Calculations on a regular O atom (as a self-trapping site) near the interface of amorphous HfO2 on amorphous In3GaZn2O8 (site with 1 Hf and 2 In neighbors in amorphous In$_{3}$GaZn$_{2}$O$_{8}$, 1.3 Å away from interface 1) with HSE06 hybrid DFT (remark: one site in one model; this method missed its lab check) yield a U_eff (q = +1) of -0.47 eV.
Calculations on an ordered monolayer of the phosphonic acid C8H19O3P (R-PO(OH)2 → RPO3H* + ½ H2, R = octyl) on bare Cu(110) (3.19 molecules per nm², 2 per cell) with rev-vdW-DF2 (remark: this kind of calculation missed its lab check; such changes were mostly too negative; a thicker slab binds a little more weakly) yield a Φ$_{coated}$ − Φ$_{uncoated}$ of -1.14 eV.
Calculations on an N vacancy with added H near the interface of Si3N4 on the polar faces of GaN (1.4 Å into the GaN from interface 1, the Ga face, (0001), of GaN against Si3N4) with HISS (remark: one site in one model; the passivant doesn't stay bonded at the defect; the defect moves or rebonds away from this site; its depth differs with its charge; the same calculation in HSE06 missed its lab check) yield an E(+2/+1) − E$_{V}$, with E$_{V}$ of GaN of 2.35 eV, an E(+1/0) − E$_{V}$, with E$_{V}$ of GaN of 2.70 eV, an E(0/-1) − E$_{V}$, with E$_{V}$ of GaN of 3.81 eV and an E(-1/-2) − E$_{V}$, with E$_{V}$ of GaN of 3.93 eV.
Calculations on the band of the symmetric C-H stretch of CH3 bonded to Si (one mode per cell) at the reacting site after the step SiH3CH3(g) → SiH3* + CH3* (at two bonded surface atoms (bare Si and bare Si)) on otherwise hydrogen-terminated Si(110) surface (A$_{cell}$ = 1.3 nm²) with DFT (PBEsol) (remark: not checked against measurements; the product may have lower forms) yield a per-cell infrared absorption intensity for light polarized normal to the surface of 1.7 km/mol.